Computed values

With AM05, we obtain for ZrCoGe₂Si₂ [R3m] a density of states within about 0.2 eV of the Fermi level of 0.283 states/eV per atom.

Calculations on NbRu2Pt [P4/mmm] (+3.38% shear strain between [100] and [001]) with PBEsol yield a density of states within about 0.2 eV of the Fermi level of 0.767 states/eV per atom, a mean Fermi velocity of 4.620 10⁵ m/s, an energy relative to the unstrained cell of 11.94 meV/atom and a shear stress of 7.760 GPa.

With WC, we obtain for Cu2In [Cmcm] a density of states within about 0.2 eV of the Fermi level of 0.282 states/eV per atom.

With HSE06, we obtain for ordered W₀.₂₅Mo₀.₇₅C [P6̄m2] a density of states within about 0.2 eV of the Fermi level of 0.154 states/eV per atom.

Calculations on Ru2RhAl3 [Cmmm] with LDA yield a density of states within about 0.2 eV of the Fermi level of 0.633 states/eV per atom.

With HSE06+D3(BJ), we obtain for η-Hf₃N₂ a density of states within about 0.2 eV of the Fermi level of 0.204 states/eV per atom.

With HISS, we obtain for Ti3Mo2Pt [P4/mmm] (at 6 GPa) a density of states within about 0.2 eV of the Fermi level of 0.791 states/eV per atom.

Calculations on CuAl₅ [C2/m] with HSE06 yield a density of states within about 0.2 eV of the Fermi level of 0.360 states/eV per atom.

Calculations on NbV₂C₂ [R3̄m] with OFR2 yield a density of states within about 0.2 eV of the Fermi level of 0.516 states/eV per atom.

With rVV10, we obtain for Cu5Ga [Cmmm] (+1% biaxial strain in the (001) plane) a density of states within about 0.2 eV of the Fermi level of 0.317 states/eV per atom.

With WC, we obtain for BaPd₂Si [R3̄m] a density of states within about 0.2 eV of the Fermi level of 0.593 states/eV per atom and a mean Fermi velocity of 5.763 10⁵ m/s.

With OFR2, we obtain for Zr₂MoPd [Fm3̄m] a density of states within about 0.2 eV of the Fermi level of 0.460 states/eV per atom.

With HSE06, we obtain for ordered Ta₀.₅Nb₀.₅C [Pmmn] a density of states within about 0.2 eV of the Fermi level of 0.258 states/eV per atom.

Calculations on Zr₂CrAu [Fm3̄m] (on the lattice of Zr2MoAu) with LDA (VWN) yield a density of states within about 0.2 eV of the Fermi level of 1.097 states/eV per atom, a mean Fermi velocity of 2.663 10⁵ m/s and a largest spin moment on one atom of 0.000 μB.

With rev-vdW-DF2, we obtain for TiVGe [I4/mmm] a density of states within about 0.2 eV of the Fermi level of 0.596 states/eV per atom.

With LDA, we obtain for Hf3TaN [Pm-3m] a density of states within about 0.2 eV of the Fermi level of 0.535 states/eV per atom, a shear modulus (Hill average) of 106.5 GPa, a Young's modulus (Hill average) of 269.6 GPa, an elastic constant C11 of 316.8 GPa, an elastic constant C12 of 129.4 GPa and an elastic constant C44 of 116.0 GPa.

Calculations on Cu₂IrHg [P4/mmm] with r2SCAN+SOC yield a density of states within about 0.2 eV of the Fermi level of 0.540 states/eV per atom and a mean Fermi velocity of 4.359 10⁵ m/s.

Calculations on CuInSn [P6₃mc] with HISS yield a density of states within about 0.2 eV of the Fermi level of 0.365 states/eV per atom.

Calculations on La₂AgCuSi₂ [P6̄m2] with WC yield a density of states within about 0.2 eV of the Fermi level of 0.425 states/eV per atom.

With HSE06, we obtain for ordered Mn₂Ga₀.₅Al₀.₅ [Cmmm] (-3.6% biaxial strain in the (001) plane, other dimensions held) a density of states within about 0.2 eV of the Fermi level of 0.600 states/eV per atom, an energy relative to the unstrained cell of 56.20 meV/atom and a mean in-plane stress, positive in tension of -24.26 GPa.

With HSE06, we obtain for Nb2N [P63/mmc] (on the lattice of Mo2N) a density of states within about 0.2 eV of the Fermi level of 0.358 states/eV per atom.

Calculations on rock-salt TiN [Fm-3m] (+1.2% biaxial strain in the (111) plane) with LAK yield a density of states within about 0.2 eV of the Fermi level of 0.438 states/eV per atom, a mean Fermi velocity of 6.866 10⁵ m/s, an energy relative to the unstrained cell of 5.584 meV/atom and a mean in-plane stress, positive in tension of 6.867 GPa.

Calculations on LaSn₂ [P3̄m1] (on the lattice of SrSn2) with r2SCAN yield a density of states within about 0.2 eV of the Fermi level of 1.077 states/eV per atom, a mean Fermi velocity of 4.251 10⁵ m/s, a Drude plasma energy (mean over directions) of 4.585 eV, a Drude plasma energy (in the basal plane) of 4.620 eV, a Drude plasma energy (along c) of 4.513 eV and a resistivity times mean free path, ρλ (mean over directions) of 12.30 10⁻¹⁶ Ω m².

Calculations on Ru₃CN₂ [Amm2] (on the lattice of Ta3CN2) with rev-vdW-DF2 yield a density of states within about 0.2 eV of the Fermi level of 0.765 states/eV per atom.